* Mo2SbS2 (space group P21/m): DFT (r2SCAN) calculated band gap 0.00 eV
* Pt3Pd/Ir(111) under −2% strain at 75 °C and 10000 Pa: RPBE lowest exchange energy with the second layer 0.59 eV, barrier of O + H 0.84 eV, barrier of OH + H 0.31 eV